Calculated properties

Ru6Pt (space group R-3m), (10-11) surface, 9.3 Å film by DFT-HSE06 -> work function φ 4.63 eV
(100) PtPd3 surface (space group I4/mmm, no. 139), d_slab = 5.8 Å by EAM (force field) -> surface formation energy 1.80 J m-2
LaAu5Ga2Sn (space group P4/mmm), neutral Au vacancy (8-fold site), 36-atom cell, from the pure elements by DFT-HSE06 (remark: doubtful: it includes the strain energy of another functional's geometry) -> formation energy 0.72 eV
ordered In0.5Ga0.5AlBSb3 (space group P1, no. 1) by r2SCAN+D3(BJ) -> E_mix (ref. GaAlBSb3 and InAlBSb3, both Cm) 1.915 meV/atom
Hf2Ni2Sn (space group P42/mnm), (100) surface, 10.5 Å film by HISS -> work function φ 3.77 eV
UAl3 (space group Pm-3m, no. 221), neutral H interstitial, 32-atom host supercell by HISS -> near-Fermi-level density of states (DOS, window half-width ≈ 0.4 eV) 0.283 states/eV per atom, total magnetic moment per cell 0.000 μ_B, largest on-site spin moment 2.458 μ_B
(100) LiBaBi surface (space group P4/nmm, no. 129), d_slab = 10.0 Å by WC -> electron affinity χ 1.96 eV
Ti3SiCN (space group P-3m1, no. 164) by DFT-r2SCAN -> near-Fermi-level density of states (DOS, window half-width ≈ 0.4 eV) 0.327 states/eV per atom
ordered Ga0.875Al0.125P0.5As0.5 (space group R3m, no. 160), neutral As-site vacancy (site 3 of 4), 48-atom host supercell by MS0 -> calculated energy gap between occupied and unoccupied states 0.000 eV
Nb6CN5 (space group P-6m2, no. 187), substitutional O on the N site (site 2 of 3), substituted fraction x = 1/20 by r2SCAN+rVV10 -> near-Fermi-level density of states (DOS, window half-width ≈ 0.4 eV) 0.226 states/eV per atom
Cs3K2AuAs2, film, in (11-20) orientation,, approximately 9 Å thick, indexed in the ordered unit cell, with Cu on the outermost Au sites by DFT-HSE06 (remark: doubtful: this k-mesh is coarse for a metal) -> electron affinity χ 1.81 eV
MoPt2 (space group Immm, no. 71) by DFT-HSE06 (remark: doubtful: it includes the strain energy of another functional's geometry) -> ΔHf -0.42 eV per atom
V2Sn (space group I4/mmm), (101) surface, 12.1 Å film by HSE12 (remark: doubtful: it includes the strain energy of another functional's geometry) -> surface formation energy 1.96 J m-2
Sc3RuCo2Sn3 (space group P-62m, no. 189) by DFT-HSE06 -> calculated energy gap 0.00 eV
HgS (space group Pnma, no. 62) by mTASK -> effective mass of electrons 0.36 m_e [observed: HgS (sphalerite, F-43m): electron mass 0.045 m_e]
ordered Hg0.75Zn0.25Se0.5Te0.5 (space group Pm, no. 6), substitutional I on the Te site (next to 4 Hg), substituted fraction x = 1/8 by vdW-DF2 (remark: doubtful: it includes the strain energy of another functional's geometry) -> energy of substitution -0.74 eV
La3InSn3 (space group C2/m) by r2SCAN+D3(BJ) -> calculated energy gap 0.00 eV
SrMgGe (space group Pnma, no. 62), substitutional Sb on the Ge site, substituted fraction x = 1/8 by DFT (LDA) (remark: doubtful: it includes the strain energy of another functional's geometry) -> energy of substitution -0.35 eV
RuFeP4 (space group P2/m), neutral Fe vacancy, 24-atom cell by DFT-r2SCAN -> mean outward NN displacement Δr around the defect -0.033 angstrom, maximum host-atom displacement 0.135 angstrom
HfTaSnSe6 (space group P3m1, no. 156), substitutional Bi on the Sn site, substituted fraction x = 1/4 by SevenNet-l3i5 (machine-learned potential) (remark: doubtful: it includes the strain energy of another functional's geometry) -> energy of substitution 0.61 eV
ordered Mg0.5Cd0.5TiN2 (space group Pc, no. 7) by PET-OMat-S+D3(BJ) (machine-learned potential) -> θD from the mean sound velocity 473.4 K
(11-20) Ru2NiCu5 surface (space group P3m1, no. 156), d_slab = 6.4 Å by DFT-HSE06 (remark: doubtful: it includes the strain energy of another functional's geometry) -> surface formation energy 1.92 J m-2
hexagonal diamond Si (space group P63/mmc), (10-11) surface, 10.3 Å film, hydrogen-capped by DFT-r2SCAN -> electron affinity χ 3.70 eV
Cs2AuP (space group Cmcm, no. 63) by DFT (LDA) -> mean atomic volume 31.7 Å³ per atom
(100) KAu3Sn3 surface (space group Pmmn, no. 59), d_slab = 4.7 Å by vdW-DF-C09 (remark: doubtful: the k-points may have missed a band edge, or a crossing of bands) -> ionisation energy 3.37 eV
(110) ordered Hf1.5Zr0.5Pd surface (space group P4mm, no. 99), d_slab = 6.9 Å by SCAN+rVV10 -> work function φ 3.97 eV
(001) RuRh2 surface (space group I4/mmm, no. 139), d_slab = 17.0 Å by DFT-PBEsol -> surface formation energy 2.72 J m-2
pyrite-type GeN2 (space group Pa-3, no. 205), substitutional Re on the Ge site, substituted fraction x = 1/8 by SCAN -> total magnetic moment per cell 3 μ_B, largest on-site spin moment 2.378 μ_B
Li2HgSiSe4 (space group I-42m) by DFT-r2SCAN -> mean atomic volume 24.0 Å³ per atom
(11-20) Zr2O surface (space group P-3m1, no. 164), d_slab = 8.2 Å by DFT-HSE06 -> work function φ 2.82 eV
Sc3As2Se (space group Immm), (010) surface, 10.8 Å film by DFT-r2SCAN -> nearest-neighbor distance averaged over all atoms 2.664 angstrom, extent of the slab's atomic coordinates along the surface normal 8.488 angstrom, closest atom–atom distance 2.597 angstrom
Nb4WSi3 (space group I4/mcm), (101) surface, 11.2 Å film by SCAN+rVV10 -> near-Fermi-level density of states (DOS, window half-width ≈ 0.2 eV) 0.493 states/eV per atom